First-principles data

crystal  symmetry  method  remark  E_mix (ref. BaAl2Te4 and BaGa2Te4, both P4/nbm) [meV atom⁻¹]
Ba2Al3GaTe8  P-42m  r2SCAN+rVV10  doubtful: it includes the strain energy of another functional's geometry  -0.172